## barium cobalt silicide Ba3Co4Si16 in No. 139
r2SCAN meta-GGA results
reflectance at 450 nm: 51 %
reflectance at 550 nm: 53 %
reflectance at 633 nm: 52 %
reflectance at 650 nm: 52 %

## potassium lithium tin sulfide KLiSnS2 in No. 12
r2SCAN+rVV10 results
closest Li–S contact distance: 2.36 angstrom
closest Sn–S contact distance: 2.51 angstrom
closest K–S contact distance: 3.13 angstrom

## iron nickel boride FeNi2B in No. 62
r2SCAN meta-GGA results
average Fe Bader charge: 0.60 e
average Ni Bader charge: -0.08 e
average B Bader charge: -0.44 e

## Y4Rh7Bi6 in Im-3m
r2SCAN meta-GGA results
4d-projected local density of states at the Fermi level per eV per yttrium atom: 0.37
4d-projected local density of states at the Fermi level per eV per rhodium atom: 0.62
6s-projected local density of states at the Fermi level per eV per bismuth atom: 0.044
6p-projected local density of states at the Fermi level per eV per bismuth atom: 0.25

## Ni-Rh-Ga compound NiRhGa2 in No. 123
r2SCAN meta-GGA results
imaginary dielectric function ε2 (interband only) at 3 eV: 10
imaginary dielectric function ε2 (interband only) at 5 eV: 8.1

## GeVF4 in No. 31
r2SCAN+U results
conduction-band density-of-states effective mass: 1.1 m_0
effective conduction band density of states (300 K): 2.8e+19 cm^-3
ΔE to next CB (same spin): 0.00 eV
separation between the spin-up and spin-down conduction band minima: 0.22 eV
effective mass (holes): 15 m_0
hole density-of-states effective mass: 9.4 m_0

## AuIn2Te in R-3m
r2SCAN+rVV10 results
width of the hyperbolic region: 0.00 eV
mean interband ε″ (800–2500 nm): 44

## barium silver phosphide Ba2AgP3 in No. 69
r2SCAN+rVV10 results
average Ba Bader charge: 1.35 e
average Ag Bader charge: -0.17 e
average P Bader charge: -0.84 e

## yttrium nickel aluminum silicide Y2NiAlSi in No. 44
r2SCAN meta-GGA results
volume: 19.7 Å³ per atom

## Ti5Ru3 in P4/mmm
r2SCAN meta-GGA results
volume: 14.9 Å³ per atom

## barium trisulfide (BaS3) in No. 18
r2SCAN + spin-orbit coupling results
SOC-induced valence-band spin splitting: 5 meV
valence-band spin-splitting coefficient α: 0.15 eV Å
conduction-band spin splitting Δc: 0.00 meV

## Ni-Al compound NiAl2 in No. 139
r2SCAN meta-GGA results
volume: 14.9 Å³ per atom